Simulation summary

[r²SCAN+rVV10] K2RhBr2Cl4 [I4/mmm]: reflectance (450 nm) = 23 %, reflectance (550 nm) = 16 %, reflectance (633 nm) = 14 %, reflectance (650 nm) = 13 %
[r2SCAN] Rb2KDyF6 [P21/c] (remark: 4f levels left out): computed least direct gap = 7.35 eV
[r2SCAN] BaAg3Ga2 [Cmcm]: reflectance (450 nm) = 57 %, reflectance (550 nm) = 55 %, reflectance (633 nm) = 62 %, reflectance (650 nm) = 64 %
[r²SCAN+rVV10] TlH2I3 [C2/c]: energy of formation = -0.20 eV/atom
[HSE06] RbCeTeS [R3m]: computed least direct gap = 2.44 eV
[r2SCAN] MgMnRh2 [P4/mmm]: mean Bader charge (Mg) = 1.59 e, mean Bader charge (Mn) = 0.75 e, mean Bader charge (Rh) = -1.17 e
[r2SCAN] Ba5Ga3Al2Sn [P-6m2]: wavelength (dip in reflectance) = 490 nm, reflectance (dip in reflectance) = 46 %
[r2SCAN] MnCu6Zn [C2/m]: elastic constant (C11) = 220 GPa, elastic constant (C12) = 125 GPa, elastic constant (C13) = 84.3 GPa, elastic constant (C22) = 180 GPa, elastic constant (C23) = 125 GPa, elastic constant (C33) = 221 GPa